{"compound": "reaction Ru(EtCp)(dmpd)* + H* → Ru(dmpd)* + EtCpH* on Ru(10-15)", "system": "EtCpH: 1-ethylcyclopentadiene, dmpd: 2,4-dimethylpentadienyl", "method": "optB88-vdW//rev-vdW-DF2", "remark": "this method puts whole depositions too far uphill", "Δ_rE for separately adsorbed species [eV]": -1.35}